platinum dialuminide (space group No. 225), H at a vacancy trap on the Al sublattice, H coordinated by 1 Pt and 1 Al by r²SCAN+rVV10 on rescaled r²SCAN geometries (remark: not checked against measurements) -> ZPE-uncorrected E_bind(H_i–vacancy) with attraction taken as positive 0.61 eV, vacancy trap binding energy for the hydrogen interstitial (attraction positive, r2SCAN ZPVE included) 0.62 eV
niobium trialuminide (space group No. 139), H at a vacancy trap on the Al sublattice, energetically preferred site on the aluminum sublattice, hydrogen adjacent to 2 Nb and 2 Al by RPBE on rescaled r²SCAN geometries (remark: not checked against measurements) -> ZPE-uncorrected E_bind(H_i–vacancy) with attraction taken as positive 0.79 eV
gold (space group No. 225), H at a vacancy trap site, H at a site neighboring 3 Au by r2SCAN meta-GGA -> ZPE-uncorrected E_bind(H_i–vacancy) with attraction taken as positive 0.34 eV, Eb of interstitial H to the vacancy (with ZPE, Eb > 0 for attraction) 0.32 eV